Compound	Case	Functional	Remark	Result
amorphous In-Zn oxide (In:Zn = 5:1)	12 non-hydroxyl O atoms (those within 4 Å of the defect) at interstitial H (charge +1; as a hydroxyl; nearest metals Zn at 2.3 Å, In at 2.4 Å, In at 2.4 Å, In at 2.6 Å and In at 3.7 Å)	r²SCAN	not checked against measurements; a learned potential made the glass; without the cell's charged background, about 0.2 eV higher per unit of positive charge	mean initial-state ΔE$_B$(O 1s) relative to the same atoms with no defect 0.11 eV
amorphous oxide with a metal composition of In:Ga:Zn = 10:1:1	13 O atoms (those within 4 Å of the defect) at an O vacancy holding one H (charge +1; as H on metal; the missing O was bonded to 3 In and 1 Ga; nearest metals Ga at 1.9 Å, In at 2.3 Å, In at 2.5 Å, In at 2.8 Å and In at 3.5 Å)	r²SCAN	not checked against measurements; a learned potential made the glass; without the cell's charged background, about 0.2 eV higher per unit of positive charge	mean initial-state ΔE$_B$(O 1s) relative to the same atoms with no defect 0.15 eV
a-Ga-Zn-O (cation ratio Ga:Zn = 1:5)	78 O atoms, pristine, quenched model 6	r²SCAN	not checked against measurements; a learned potential made the glass	mean initial-state O 1s core-level shift (CLS) of the 3 sites with 2 Ga and 2 Zn nearest neighbours, relative to the mean binding energy of all O sites 0.24 eV; mean initial-state O 1s core-level shift (CLS) of the 13 sites with 1 Ga and 2 Zn nearest neighbours, relative to the mean binding energy of all O sites -0.29 eV; mean initial-state O 1s core-level shift (CLS) of the 26 sites with 1 Ga and 3 Zn nearest neighbours, relative to the mean binding energy of all O sites 0.16 eV; mean initial-state O 1s BE shift of the 30 atoms with 4 Zn nearest neighbors (vs. the overall O mean) -0.01 eV
a-In-Ga-O (cation ratio In:Ga = 3:1)	10 non-hydroxyl O atoms (those within 4 Å of the defect) at interstitial H (charge +1; as a hydroxyl; nearest metals Ga at 2.4 Å, In at 2.6 Å, In at 2.7 Å, In at 3.4 Å and In at 3.6 Å)	r²SCAN	not checked against measurements; a learned potential made the glass; without the cell's charged background, about 0.2 eV higher per unit of positive charge	mean initial-state ΔE$_B$(O 1s) relative to the same atoms with no defect 0.18 eV
InGaZnO$_4$ quenched into the amorphous state at 3 K ps⁻¹	18 O atoms (those within 4 Å of the defect) at an O vacancy with one H 3.7 Å away (charge -1; as H on metal; the missing O was bonded to 1 In, 1 Ga and 2 Zn; the metals nearest to the vacant site are Ga at 1.2 Å, Ga at 1.7 Å, Ga at 2.8 Å, Zn at 3.0 Å and In at 3.3 Å)	r²SCAN	not checked against measurements; a learned potential made the glass; it may ionize in a larger cell; metals trap two of the electrons, and in HSE06 such forms are almost never as stable as charge +1; without the cell's charged background, about 0.2 eV higher per unit of positive charge	mean initial-state ΔE$_B$(O 1s) relative to the same atoms with no defect -0.11 eV
amorphous In-Zn oxide (In:Zn = 1:2)	11 O atoms (those within 4 Å of the defect) at an O vacancy (charge +2; the missing O was bonded to 3 Zn; nearest metals Zn at 2.1 Å, Zn at 2.2 Å, Zn at 2.8 Å, Zn at 2.8 Å and Zn at 3.2 Å)	r²SCAN	not checked against measurements; a learned potential made the glass; without the cell's charged background, about 0.2 eV higher per unit of positive charge	mean initial-state ΔE$_B$(O 1s) relative to the same atoms with no defect 0.09 eV
a-In-Ga-O (cation ratio In:Ga = 1:5)	24 non-hydroxyl O atoms (those within 4 Å of the defect) at an O vacancy with two H 4.0 and 5.8 Å away (charge +2; as one H on metal and a hydroxyl; the missing O was bonded to 3 Ga; the metals nearest to the vacant site are Ga at 2.1 Å, Ga at 2.2 Å, Ga at 2.6 Å, Ga at 2.8 Å and Ga at 3.0 Å)	r²SCAN	not checked against measurements; a learned potential made the glass; includes a lasting rearrangement of the glass; without the cell's charged background, about 0.2 eV higher per unit of positive charge	mean initial-state ΔE$_B$(O 1s) relative to the same atoms with no defect 0.13 eV
a-Ga-Zn-O (cation ratio Ga:Zn = 1:2)	9 non-hydroxyl O atoms (those within 4 Å of the defect) at interstitial H (charge -1; as a hydroxyl; nearest metals Zn at 2.3 Å, Zn at 2.4 Å, Zn at 2.6 Å, Zn at 2.7 Å and Ga at 3.0 Å)	r²SCAN	not checked against measurements; a learned potential made the glass; metals trap two of the electrons, and in HSE06 such forms are almost never as stable as charge +1; includes a lasting rearrangement of the glass; without the cell's charged background, about 0.2 eV higher per unit of positive charge	mean initial-state ΔE$_B$(O 1s) relative to the same atoms with no defect 0.11 eV
a-Ga-Zn-O (cation ratio Ga:Zn = 5:1)	11 O atoms (those within 4 Å of the defect) at interstitial H (charge -1; as H on metal; nearest metals Ga at 1.6 Å, Ga at 2.6 Å, Ga at 2.7 Å, Ga at 2.8 Å and Zn at 2.9 Å)	r²SCAN	not checked against measurements; a learned potential made the glass; usually not the lowest form at this charge; without the cell's charged background, about 0.2 eV higher per unit of positive charge	mean initial-state ΔE$_B$(O 1s) relative to the same atoms with no defect 0.19 eV
a-In-Ga-O (cation ratio In:Ga = 1:2)	12 non-hydroxyl O atoms (those within 4 Å of the defect) at interstitial H (charge -1; as a hydroxyl; nearest metals Ga at 2.5 Å, Ga at 2.6 Å, In at 2.9 Å, In at 3.1 Å and Ga at 3.3 Å)	r²SCAN	not checked against measurements; a learned potential made the glass; it may ionize in a larger cell; metals trap two of the electrons, and in HSE06 such forms are almost never as stable as charge +1; without the cell's charged background, about 0.2 eV higher per unit of positive charge	mean initial-state ΔE$_B$(O 1s) relative to the same atoms with no defect 0.10 eV
amorphous oxide with a metal composition of In:Ga:Zn = 2:1:1	14 O atoms (those within 4 Å of the defect) at an O vacancy holding one H (charge -1; as H on metal; the missing O was bonded to 3 In and 1 Zn; nearest metals Zn at 1.7 Å, In at 1.9 Å, In at 2.0 Å, In at 2.4 Å and Ga at 3.7 Å)	r²SCAN	not checked against measurements; a learned potential made the glass; it may ionize in a larger cell; metals trap two of the electrons, and in HSE06 such forms are almost never as stable as charge +1; without the cell's charged background, about 0.2 eV higher per unit of positive charge	mean initial-state ΔE$_B$(O 1s) relative to the same atoms with no defect -0.14 eV
amorphous oxide with a metal composition of In:Ga:Zn = 1:2:1	19 O atoms (those within 4 Å of the defect) at an O vacancy with one H 2.3 Å away (charge -1; as H on metal; the missing O was bonded to 1 In, 2 Ga and 1 Zn; the metals nearest to the vacant site are Ga at 1.6 Å, In at 1.7 Å, Ga at 2.5 Å, Zn at 2.6 Å and In at 3.7 Å)	r²SCAN	not checked against measurements; a learned potential made the glass; metals trap two of the electrons, and in HSE06 such forms are almost never as stable as charge +1; without the cell's charged background, about 0.2 eV higher per unit of positive charge	mean initial-state ΔE$_B$(O 1s) relative to the same atoms with no defect -0.18 eV
amorphous oxide with a metal composition of In:Ga:Zn = 1:1:2	11 O atoms (those within 4 Å of the defect) at an O vacancy (charge 0; the missing O was bonded to 1 In, 1 Ga and 2 Zn; nearest metals Ga at 1.6 Å, In at 1.6 Å, Zn at 2.7 Å, Zn at 2.9 Å and Ga at 3.1 Å)	r²SCAN	not checked against measurements; a learned potential made the glass	mean initial-state ΔE$_B$(O 1s) relative to the same atoms with no defect -0.01 eV
amorphous oxide with a metal composition of In:Ga:Zn = 2:1:3	11 O atoms (those within 4 Å of the defect) at an O vacancy (charge 0; the missing O was bonded to 3 In and 1 Zn; nearest metals In at 1.9 Å, Zn at 2.3 Å, In at 2.4 Å, In at 2.5 Å and Zn at 2.8 Å)	r²SCAN	not checked against measurements; a learned potential made the glass; it may ionize in a larger cell	mean initial-state ΔE$_B$(O 1s) relative to the same atoms with no defect 0.13 eV
amorphous oxide with a metal composition of In:Ga:Zn = 1:4:1	10 non-hydroxyl O atoms (those within 4 Å of the defect) at interstitial H (charge -1; as a hydroxyl; nearest metals Zn at 2.4 Å, Ga at 2.5 Å, Zn at 2.6 Å, Ga at 2.6 Å and In at 3.1 Å)	r²SCAN	not checked against measurements; a learned potential made the glass; metals trap two of the electrons, and in HSE06 such forms are almost never as stable as charge +1; includes a lasting rearrangement of the glass; without the cell's charged background, about 0.2 eV higher per unit of positive charge	mean initial-state ΔE$_B$(O 1s) relative to the same atoms with no defect 0.00 eV
amorphous oxide with a metal composition of In:Ga:Zn = 3:2:1	12 non-hydroxyl O atoms (those within 4 Å of the defect) at interstitial H (charge -1; as a hydroxyl; nearest metals In at 2.6 Å, Zn at 2.6 Å, In at 2.7 Å, Ga at 2.8 Å and Ga at 3.0 Å)	r²SCAN	not checked against measurements; a learned potential made the glass; it may ionize in a larger cell; metals trap two of the electrons, and in HSE06 such forms are almost never as stable as charge +1; without the cell's charged background, about 0.2 eV higher per unit of positive charge	mean initial-state ΔE$_B$(O 1s) relative to the same atoms with no defect -0.01 eV
amorphous Ga-Zn oxide (Ga:Zn = 2:1)	12 non-hydroxyl O atoms (those within 4 Å of the defect) at interstitial H (charge +1; as a hydroxyl; nearest metals Ga at 2.4 Å, Zn at 2.5 Å, Zn at 2.6 Å, Ga at 2.8 Å and Ga at 3.1 Å)	r²SCAN	not checked against measurements; a learned potential made the glass; without the cell's charged background, about 0.2 eV higher per unit of positive charge	mean initial-state ΔE$_B$(O 1s) relative to the same atoms with no defect 0.24 eV
a-In-Ga-O (cation ratio In:Ga = 2:1)	13 non-hydroxyl O atoms (those within 4 Å of the defect) at interstitial H (charge +1; as a hydroxyl; nearest metals In at 2.4 Å, In at 2.4 Å, In at 3.0 Å, Ga at 3.1 Å and Ga at 3.1 Å)	r²SCAN	not checked against measurements; a learned potential made the glass; without the cell's charged background, about 0.2 eV higher per unit of positive charge	mean initial-state ΔE$_B$(O 1s) relative to the same atoms with no defect -0.01 eV